Simulation summary

crystal; symmetry; case; method; result
Ti3Se; I-4; (100) surface, 10.1 Å film; BEEF-vdW; work function 3.52 eV
Nb-Ta-Mo compound Nb6TaMo; Cmcm; -; DFT (r2SCAN); calculated band gap 0.00 eV
Ge3 Si4 Sn3; Imm2; -; DFT (r2SCAN); "lattice constant a 4.117 Å; lattice constant b 4.125 Å; lattice constant c 29.40 Å; density 4.566 g/cm³; mean distance to the nearest neighbour 2.484 Å; mean distance from Ge to its 4 nearest neighbours 2.530 Å"
BaAu2AlSn; P4/nmm; -; DFT (r2SCAN); "density 9.207 g/cm³; mean distance to the nearest neighbour 2.845 Å; mean distance from Ba to its 17 nearest neighbours 3.613 Å"
Mo-Cr compound Mo4Cr3; I4/mmm; -; PET-OMat-S (machine-learned potential); formation energy 0.09 eV/atom
Co2Al3; I4/mmm; (001) surface, 14.1 Å film; HISS; magnetic moment 0.28 μB/atom
Ti3Se2; I4/mmm; Cl substituting for Se, 1 in 10; r2SCAN+D3(BJ); substitution energy 0.14 eV
LiHg2AlSe4 (lithium mercury aluminum selenide); I-4; silver dopant on a mercury site (Ag_Hg) (site 1 of 2), 1 in 10; DFT (r2SCAN); substitution energy 1.05 eV
NiAs-type AlAs; P63/mmc; chlorine dopant on an arsenic site (Cl_As), 1 in 18; hybrid DFT (HSE06); substitution energy -1.03 eV
Al4 B3 Ga1 N8; Cm; neutral nitrogen monovacancy (V_N) (site 5 of 8), 48-atom cell; hybrid DFT (HSE06); "calculated widest gap near the Fermi level 2.283 eV; calculated gap between filled and empty levels 1.389 eV; net spin moment of the cell 1 μB; largest spin moment on one atom 0.059 μB"
Ca2NbN3 (calcium niobium nitride); C2/c; -; hybrid DFT (HSE06); "lattice constant a 10.34 Å; lattice constant b 6.727 Å; lattice constant c 5.928 Å; density 3.887 g/cm³; mean distance to the nearest neighbour 2.092 Å; β of the conventional cell 116.9 °"
Zr-Bi compound Zr4Bi3; I-43d; neutral zirconium self-interstitial (Zr_i), 28-atom cell, Zr-rich; DFT-PBEsol; formation energy 2.63 eV